Simulation summary

orthorhombic ordered In0.5Ga0.5P0.5As0.5 in Pmm2, 3 + 3 superlattice
functional: PBEsol
volume: 24.0 Å³/atom

Sb2Se2Te, sheet, two layers, parallel, Se over Se
functional: HSE06@PBE
remark: doubtful
E_vac − E_CBM: 4.04 eV

rhombohedral ScYInGaN4 in R3m, 1 + 1 superlattice
functional: r2SCAN+D3(BJ)-ATM
remark: doubtful: it includes the strain energy of another functional's geometry
E_f: -1.05 eV/atom

hexagonal SnC in P63mc
functional: HSE06
theoretical bandgap: 1.53 eV

monoclinic ordered SnTe0.5S0.5Se in P2/m, 2 + 2 superlattice
functional: PBE+D3(BJ)
mean S–neighbor distance (3 nearest neighbors): 2.646 Å
mean Te–neighbor distance (3 nearest neighbors): 2.906 Å

ordered InTe0.5Se0.5, atomically thin sheet, two layers, turned 180°, Se over Te
functional: r2SCAN
remark: doubtful
E_vac − E_CBM: 4.02 eV

PbI2, sheet, two layers, turned 180°, I over a deeper I
functional: HSEsol
valence band maximum below the vacuum level: 6.94 eV

trigonal Al2VSbO8 in P3m1, 1 + 1 superlattice
functional: PBE
volume: 22.8 Å³/atom

orthorhombic Ge2N2O in Cmc21
functional: RPBE
electron effective mass m*: 0.31 m₀

WSiC2 in P63mc
functional: r2SCAN
D(E) averaged from about 0.4 eV below to about 0.4 eV above E_F: 0.362 states/eV per atom

orthorhombic ordered GaP0.25As0.5Sb0.25 in Amm2
functional: r2SCAN
volume: 23.7 Å³/atom

CoTe2, atomically thin sheet, two layers, parallel, Te over Co
functional: r2SCAN
D(E) averaged from about 0.2 eV below to about 0.2 eV above E_F: 0.501 states/eV per atom